ordered Sc0.75Al0.25N (C2/m), (010) surface, 7.8 Å thin film
functional: DFT-PBEsol
remark: doubtful: it includes the strain energy of another functional's geometry
surface energy: 2.82 J/m2